{"compound": "rutile VO2", "space_group": "P42/mnm", "method": "AM05", "DOS within ~0.4 eV of E_F [states/eV per atom]": 0.569, "degree of spin polarisation around E_F [%]": 72.31, "max. atomic spin moment m_s [μ_B]": 0.992}